{"formula": "monoclinic HfO2", "sg": "No. 14", "case": "interstitial W atom, charge -3, spin 1/2, about C1 symmetry, nucleus: O with 3 Hf at 2.01 to 2.15 Å, 3.14 Å from the atom with the most spin", "xc": "r2SCAN on HSE06 geometries", "remark": "this charge is never the stable one", "¹⁷O quadrupolar coupling constant CQ [MHz]": 1.13, "Voronoi atomic spin population ρ [electrons]": 0.052}
{"formula": "InGaZnO4", "sg": "No. 10", "case": "Ag-for-Ga substitution, ordered cation arrangement, most stable geometry at each charge q", "xc": "HSE06", "remark": "not checked against measurements", "relaxation volume for q = +1, EF at the VBM [Å³]": 9.0, "relaxation volume for q = +1, EF at the CBM [Å³]": 12.7}
{"formula": "α-quartz SiO2", "sg": "No. 154", "case": "O monovacancy neighboring a P-for-Si substitution, N↑ − N↓ equivalent to 1 μB at q = 0 and 0 μB at q = -1, higher-lying local minimum at q = -1", "xc": "r2SCAN", "remark": "such values missed their lab check", "E_rel (q = 0, from the q = -1 geometry) [eV]": 1.37, "Huang–Rhys factor on the q = 0 potential energy surface, starting from the q = -1 structure": 33, "effective mode energy in charge state 0, one-dimensional 0/-1 configuration coordinate [meV]": 34, "E_rel (q = -1, from the q = 0 geometry) [eV]": 1.45, "Huang–Rhys factor on the q = -1 potential energy surface, starting from the q = 0 structure": 32, "effective mode energy in charge state -1, one-dimensional 0/-1 configuration coordinate [meV]": 38}
{"formula": "bare Ru(0001) surface", "case": "reaction Hf(NMe2)4 → C8H23HfN4* + H* (by C-H scission; Hf(NMe2)4 = tetrakis(dimethylamido)hafnium) at a full inhibitor layer of (dimethylamino)trimethylsilane (bound by SiMe3(NMe2) → SiC5H14N* + ½ H2; 1.9 per nm²), less one molecule per cell,, lateral cell area: 1.57 nm²", "xc": "rev-vdW-DF2//r2SCAN+rVV10", "remark": "not checked against measurements; an unconfirmed saddle; the inhibitors move aside, over an unknown barrier", "ETS relative to the separated reactants [eV]": -1.82, "change in transition-state energy due to the inhibitor (inhibited − uninhibited, most favorable site on each) [eV]": 1.01}